| Crystal | System | Method | Remark | ¹⁷O QCC (C_Q) [MHz] | Asymmetry parameter of the nuclear quadrupole interaction |
|---|---|---|---|---|---|
| amorphous InGaZnO<sub>4</sub> with a low mass density of 4.75 g cm⁻³ | O atom (bonded to 2 Ga and 1 Zn; 2.78 Å from the defect) at an O vacancy holding two H (charge +2; as one H on metal and a hydroxyl; the missing O was bonded to 2 In and 1 Ga; nearest metals Ga at 1.7 Å, In at 2.0 Å, In at 2.4 Å, Ga at 3.3 Å and Zn at 3.8 Å) | r2SCAN | such values missed their lab check; a learned potential made the glass | 5.41 | 0.62 |